Computed values

- Cl substituting for W at the coincidence interface of tetragonal WSi2(110) with Si-terminated 3C-SiC(111), one solute atom per 0.71 nm², matched at 4:9 surface cells, rotated by 0.2°, SiC strained by -1.7% and -2.5%: r²SCAN (remark: not checked against measurements; an idealized interface, with no sites tried inside the SiC; includes a transfer of charge that parted faces wouldn't have) free-surface segregation energy from a substitutional site in bulk WSi2 (negative if bound) (solute on the SiC fracture surface) -8.35 eV
- Si substituting for W at the coincidence interface of tetragonal WSi2(110) with N-terminated TiN(111), one antisite atom per 0.71 nm², matched at 4:9 surface cells, rotated by 0.2°, TiN strained by 1.2% and 0.4%: r²SCAN (remark: not checked against measurements; an idealized interface, with no sites tried inside the TiN) free-surface segregation energy from a substitutional site in bulk WSi2 (negative if bound) (antisite atom on the TiN fracture surface) -7.81 eV